Simulation summary

1. O-precovered Ru(0001) (0.25 ML, hcp sites, 2×2), surface Ru atom (bonded to H and 9 Ru; 1.2 Å below the adsorbate-free surface's top heavy atom; one of 2 alike) beside intact adsorbed ZnEt2, surface concentration Γ = 0.57 nm⁻²: PBEsol ΔSCF on r²SCAN+rVV10 geometries (remark: its lab check passed, but had no case like this; at best metastable, as a reacted form is lower) Ru 3d5/2 binding energy (referenced to the Fermi level, calibrated to one measured line) 279.62 eV, ΔEB(Ru 3d5/2) relative to the substrate line -0.38 eV
2. bare Ir(111) slab, Ru atom (bonded to 6 C, and to 4 Ir of the surface) of intact adsorbed RuCp2, surface concentration Γ = 0.98 nm⁻²: RPBE ΔSCF on r²SCAN+rVV10 geometries (remark: its lab check passed, but had no case like this; partly dissociated, with a bond stretched by over 18%; its calibration, in a metal, may not carry over; at best metastable, as a reacted form is lower; less sure for a transition metal in a compound) Ru 3d5/2 binding energy (referenced to the Fermi level, calibrated to one measured line) 279.90 eV
3. bare cubic TaN(100), distorted, Ru atom (bonded to 7 C, and to Ta of the surface) of intact adsorbed Ru(EtCp)2, coverage 0.65 per nm²: r²SCAN ΔSCF on r²SCAN+rVV10 geometries (remark: its lab check passed, but had no case like this; the thin slab distorts; the surface is metastable, as it has a lower form; a lower magnetic state wasn't used; partly dissociated, with a bond stretched by over 18%; the slab is probably too thin, so it may be 0.4 eV off; its calibration, in a metal, may not carry over; a bond of the surface opens; less sure for a transition metal in a compound) Ru 3d5/2 binding energy (referenced to the Fermi level, calibrated to one measured line) 279.54 eV
4. bare Rh(111), Ru atom (bonded to H and 6 C, and to 3 Rh of the surface) of intact adsorbed Ru(EtCp)2, coverage 1.01 per nm²: PBEsol ΔSCF on r²SCAN+rVV10 geometries (remark: its lab check passed, but had no case like this; partly dissociated, with a bond stretched by over 18%; its calibration, in a metal, may not carry over; less sure for a transition metal in a compound) Ru 3d5/2 binding energy (referenced to the Fermi level, calibrated to one measured line) 279.65 eV